formula; symmetry; case; functional; remark; e²qQ/h for ⁶⁹Ga [MHz]; Voronoi atomic spin population ρ [electrons]
wurtzite GaN; P63mc; K on Ga's site, charge -1, spin 1/2, about Cs symmetry, nucleus: Ga with 4 N at 1.93 to 1.95 Å, 4.59 Å from the atom with the most spin, mean of 2 alike; PBEsol on HSE06 geometries; -; -3.03; 0.004
ZrHfO4; Pc; Ga_Hf-F_O pair, polar orthorhombic phase, Hf and Zr in alternate (001) planes, charge +1, spin 1/2, on the O site with 2 Hf and 1 Zr at a mean 2.11 Å, about C1 symmetry, nucleus: Ga with 5 O at 1.89 to 2.05 Å, part of the defect, 2.02 Å from the atom with the most spin; PBEsol on HSE06 geometries; a lower, rearranged state exists; -13.0; -0.007
rutile TiO2; P4_2/mnm; H_i-Ga_Ti pair, charge -1, spin 1/2, about C1 symmetry, nucleus: Ga with 6 O at 1.94 to 2.03 Å, part of the defect, 3.5 Å from the atom with the most spin; PBEsol on HSE06 geometries; -; -9.03; 0.000
monoclinic Ga2O3; -; point defect C_O, charge -1, spin 1/2, on the O site with 3 Ga at a mean 1.87 Å, about Cs symmetry, nucleus: Ga with 1 C at 1.90 Å and 5 O at 1.97 to 2.24 Å, 1.9 Å from the atom with the most spin; r2SCAN on HSE06 geometries; -; -60.8; 0.003